Calculated properties

We ran HSE06 ΔSCF on r²SCAN+rVV10 geometries on a surface O atom (bonded to Cl of the adsorbate; accepting an H bond from O; 0.3 Å below the adsorbate-free surface's top heavy atom) beside reacted ClF3 (split into ClFO (with O from the slab, with no bond to the surface) and 2 × F (on Al)) on amorphous Al<sub>2</sub>O<sub>3</sub> with 7.2 OH groups/nm² (coverage 0.90 per nm²) (remark: its lab check passed, but had no case like this; one small patch, and a learned potential made the glass; the surface is metastable, as it has a lower form; other products may be lower; less sure, as electrons probably drifted into a level that the hole pulls down) and found that its O 1s XPS binding energy referred to the vacuum level of the surface before adsorption and calibrated to a single measured peak is 538.30 eV and its O 1s CLS relative to the substrate component is 2.31 eV.
When an O atom (in a molecule with no bond to the surface; bonded to C and Si; accepting an H bond from O) of intact adsorbed SiMe3(OEt) on amorphous SiO<sub>2</sub> with 4.1 OH groups/nm² (coverage 0.69 per nm²) is calculated with r²SCAN ΔSCF on r²SCAN+rVV10 geometries (remark: its lab check passed, but had no case like this; one small patch, and a learned potential made the glass; the surface is metastable, as it has a lower form), the O 1s XPS binding energy referred to the vacuum level of the surface before adsorption and calibrated to a single measured peak is 537.58 eV, the O 1s CLS relative to the substrate component is -0.63 eV, the initial-state contribution to the O 1s core-level shift relative to the substrate peak is -0.46 eV and the final-state relaxation term in BE(O 1s) − BE(substrate O 1s) is -0.17 eV.
When an O atom (bonded to S, and to Ru of the surface) of intact adsorbed SOCl2 on pristine RuAl (110) facet (coverage 1.00 per nm²) is calculated with PBEsol ΔSCF on r²SCAN+rVV10 geometries (remark: its lab check passed, but had no case like this; partly dissociated, with a bond stretched by over 18%; at best metastable, as a reacted form is lower), the O 1s core-level binding energy relative to E<sub>F</sub> (calibrated against one experimental peak) is 531.04 eV.
We ran PBEsol ΔSCF on r²SCAN+rVV10 geometries on bare MgO(100) and found that its vacuum-referenced O 1s XPS binding energy of the interior component at a depth of roughly 2 Å (calibrated to a single measured peak) is 534.04 eV.
We ran HSE06 ΔSCF on the mean line of the regular O atoms inside the amorphous Al2O3 in a stack of Al<sub>2</sub>O<sub>3</sub> layer on the 4H-SiC(0001) surface (remark: one small model of the interface) and found that its O 1s BE (vs. 4H-SiC VBM, calibrated to one measured line) is 530.47 eV.
When an O atom (bonded to C, and to Zr of the surface; accepting an H bond from O) of intact adsorbed acetylacetone (enol) on bare monoclinic ZrO2(-111) (coverage 0.75 per nm²) is calculated with HSE06 ΔSCF on r²SCAN+rVV10 geometries (remark: its lab check passed, but had no case like this; at best metastable, as a reacted form is lower), the O 1s XPS binding energy referred to the vacuum level of the surface before adsorption and calibrated to a single measured peak is 535.88 eV and the O 1s CLS relative to the substrate component is 0.70 eV.
We ran HSE06 ΔSCF on r²SCAN+rVV10 geometries on an O atom (bonded to C) of gaseous carbonyl sulfide (COS) (isolated molecule) and found that its O 1s photoelectron peak position on a vacuum-referenced binding-energy scale calibrated with one experimental line is 540.39 eV and its oxygen 1s core-electron binding energy shift (ΔCEBE) from O bonded to 2 H in gaseous H<sub>2</sub>O is 0.50 eV.
When a surface O atom (bonded to 3 Ga; 2.8 Å below the surface's top heavy atom) of pristine am-InGaZnO<sub>4</sub> surface is calculated with HSE06 ΔSCF on r²SCAN+rVV10 geometries (remark: its lab check passed, but had no case like this; one small patch, and a learned potential made the glass), the O 1s photoelectron peak position on a vacuum-referenced binding-energy scale calibrated with one experimental line is 536.00 eV and the O 1s CLS relative to the substrate component is -0.05 eV.
We ran HSE06 ΔSCF on r²SCAN+rVV10 geometries on an O atom (bonded to H and C) of intact adsorbed acetic acid on clean (100) surface of silicon with p(2×2) ordering of buckled dimers (coverage 0.85 per nm²) and found that its O 1s XPS binding energy referred to the vacuum level of the surface before adsorption and calibrated to a single measured peak is 537.12 eV.
When an O atom (in CHO2; bonded to H and C) of reacted HCOOH (split into CHO2 (on Rh) and H (on Rh)) on pristine Rh(111) (coverage 1.01 per nm²) is calculated with PBEsol ΔSCF on r²SCAN+rVV10 geometries (remark: other products may be lower), the O 1s core-level binding energy relative to E<sub>F</sub> (calibrated against one experimental peak) is 532.80 eV.
When an O atom (in MoO2; bonded to Mo, and to Ti of the surface) of the adsorbed product of the step MoO2Cl* → MoO2* + Cl* (earlier: MoO2Cl2 dissociates at its bond to Cl) on bare (101) surface of anatase TiO<sub>2</sub> (coverage 0.86 per nm²) is calculated with HSE06 ΔSCF on r²SCAN+rVV10 geometries (remark: its lab check passed, but had no case like this; the product may have lower forms), the O 1s XPS binding energy referred to the vacuum level of the surface before adsorption and calibrated to a single measured peak is 535.89 eV and the O 1s CLS relative to the substrate component is 0.25 eV.
When an O atom (bonded to C, and to Ir of the surface) of intact adsorbed COS on pristine Ir(111) (coverage 0.98 per nm²) is calculated with PBEsol ΔSCF on r²SCAN+rVV10 geometries (remark: its lab check passed, but had no case like this; at best metastable, as a reacted form is lower), the O 1s core-level binding energy relative to E<sub>F</sub> (calibrated against one experimental peak) is 531.49 eV.
We ran HSE06 ΔSCF on r²SCAN+rVV10 geometries on an O atom (in CO; bonded to C; accepting an H bond from N) of reacted CO (turned into CH2NO (with NH2 from the slab, on Si)) on β-Si3N4(0001) with 6.0 NH2 and 6.0 NH per nm² (coverage 0.67 per nm²) (remark: its lab check passed, but had no case like this; other products may be lower; less sure, as electrons probably drifted into a level that the hole pulls down) and found that its O 1s XPS binding energy referred to the vacuum level of the surface before adsorption and calibrated to a single measured peak is 534.80 eV.
When an O atom (in OH; bonded to H, and to Si of the surface; accepting an H bond from O) of reacted H2O2 (split into OH (on Si) and OH (on Co and Si)) on CoSi<sub>2</sub>(111) without adsorbates, its outer trilayer consisting of one Co plane between two Si planes (coverage 0.91 per nm²) is calculated with RPBE ΔSCF on r²SCAN+rVV10 geometries (remark: its lab check passed, but had no case like this; other products may be lower), the O 1s core-level binding energy relative to E<sub>F</sub> (calibrated against one experimental peak) is 531.58 eV.
When an O atom (bonded to 3 Hf at 2.06 to 2.25 Å and 1 La at 2.38 Å; bonded to the added La; 4.4 Å into the monoclinic HfO2(010) from the electrode's outer plane) at La on Hf's site (2.8 Å into the monoclinic HfO2(010) from the electrode's outer plane) in a stack of m-HfO<sub>2</sub>(010) with TiN(001) top and bottom electrodes is calculated with PBEsol ΔSCF on r²SCAN geometries (remark: atoms' shifts narrowly missed their lab check; one small model of the interface; the stack has a lower, rebuilt form; the oxide's binding energies are probably too high), the O 1s core-level binding energy referenced to E<sub>F</sub> and calibrated against one experimental peak is 531.27 eV.
We ran r²SCAN ΔSCF on r²SCAN+rVV10 geometries on an O atom (in C3H2CoNO4; bonded to C; one of 3 alike) of reacted Co(CO)3(NO) (turned into C3HCoNO4 (with H from the slab, on H and Ru)) on Ru(0001) with one fcc-bound H atom per top-layer Ru atom (coverage 0.99 per nm²) (remark: its lab check passed, but had no case like this; other products may be lower; a charge-transfer final state, so the main line may lie higher) and found that its O 1s core-level binding energy relative to E<sub>F</sub> (calibrated against one experimental peak) is 533.15 eV.
We ran PBEsol ΔSCF on r²SCAN geometries on an O atom (bonded to 3 Hf at 2.06 to 2.07 Å; 2.4 Å from the defect's centre; 3.9 Å into the amorphous HfO2 from the electrode's outer plane) at an O vacancy (1.8 Å into the amorphous HfO2 from the electrode's outer plane) in a stack of HfO<sub>2</sub> (amorphous) contacted on both sides by Ti<sub>3</sub>AlC(001) (remark: atoms' shifts narrowly missed their lab check; one small model of the interface; the stack's own moments are left out; the oxide's binding energies are probably too high) and found that its O 1s core-level binding energy referenced to E<sub>F</sub> and calibrated against one experimental peak is 530.98 eV.
When the mean line of the regular O atoms inside the amorphous SiO2 in a stack of model structure 2 for the SiO<sub>2</sub>-on-Si(111) system is calculated with PBEsol ΔSCF on HSE06 geometries (remark: one small model of the interface), the E<sub>VBM</sub>(Si) − E<sub>CL</sub>(O 1s), calibrated to one experimental line is 532.66 eV.
We ran LAK ΔSCF on r²SCAN geometries on an O atom (bonded to 2 Zr at 2.11 to 2.25 Å and 2 Hf at 2.21 to 2.34 Å; 4.3 Å into the orthorhombic Hf0.5Zr0.5O2 from the electrode's outer plane that the polarization points away from) in a stack of slab of orthorhombic Hf<sub>0.5</sub>Zr<sub>0.5</sub>O<sub>2</sub> between the (001) faces of two tungsten electrodes (remark: atoms' shifts narrowly missed their lab check; one small model of the interface; the oxide's binding energies are probably too high) and found that its O 1s core-level binding energy referenced to E<sub>F</sub> and calibrated against one experimental peak is 531.09 eV.
When an O atom (bonded to H, and to 3 Al of the surface) of intact adsorbed OH on bare Al(111) (coverage 0.91 per nm²) is calculated with RPBE ΔSCF on r²SCAN+rVV10 geometries (remark: its lab check passed, but had no case like this), the O 1s core-level binding energy relative to E<sub>F</sub> (calibrated against one experimental peak) is 533.01 eV.
We ran r²SCAN ΔSCF on r²SCAN+rVV10 geometries on an O atom (bonded to H and C; donating an H bond to O) of intact adsorbed tBuCOOH on O-covered Mo(110) (0.50 ML, threefold sites, 2×1) (coverage 0.89 per nm²) (remark: its lab check passed, but had no case like this) and found that its O 1s core-level binding energy relative to E<sub>F</sub> (calibrated against one experimental peak) is 533.23 eV.
We ran r²SCAN ΔSCF on r²SCAN+rVV10 geometries on an O atom (bonded to 3 Cu of the surface) of the adsorbed product of the step RuO4 → RuO3* + O* on bare Cu(111) (coverage 1.14 per nm²) (remark: its lab check passed, but had no case like this; the product may have lower forms) and found that its O 1s core-level binding energy relative to E<sub>F</sub> (calibrated against one experimental peak) is 528.68 eV.
When a surface O atom (bonded to 3 Hf, and to Mo of the adsorbate; 0.6 Å below the adsorbate-free surface's top heavy atom) beside the adsorbed product of the step MoF6 → MoF5* + F* on bare monoclinic HfO2(-111) (coverage 0.76 per nm²) is calculated with r²SCAN ΔSCF on r²SCAN+rVV10 geometries (remark: its lab check passed, but had no case like this; the product may have lower forms), the O 1s XPS binding energy referred to the vacuum level of the surface before adsorption and calibrated to a single measured peak is 535.78 eV, the O 1s CLS relative to the substrate component is 0.30 eV, the initial-state contribution to the O 1s core-level shift relative to the substrate peak is 0.34 eV and the final-state relaxation term in BE(O 1s) − BE(substrate O 1s) is -0.04 eV.
We ran RPBE ΔSCF on r²SCAN+rVV10 geometries on an O atom (in CO; bonded to C) of reacted Cr(CO)6 (split into C5CrO5 (on Ni and Si) and CO (on Ni)) on bare NiSi (010) substrate (Pnma axes, b < a, c) (coverage 0.89 per nm²) (remark: its lab check passed, but had no case like this; the thin slab distorts; the surface is metastable, as it has a lower form; other products may be lower) and found that its O 1s core-level binding energy relative to E<sub>F</sub> (calibrated against one experimental peak) is 532.60 eV.